DFT results

1. 4H-SiC (P63mc), Al on Si's site next to Sc on Si's site, 4H polytype, charge -1, spin 1/2, on the hexagonal site of Si and the quasi-cubic site of Si, about Cs symmetry, nucleus: Si with 4 C at 1.83 to 1.88 Å, 1.83 Å from the atom with the most spin, mean of 2 alike: r2SCAN on HSE06 geometries (remark: the isotropic part lacks core polarization) isotropic ²⁹Si hyperfine coupling a 27.3 MHz, axial ²⁹Si hyperfine coupling b (A∥ = a + 2b) 0.51 MHz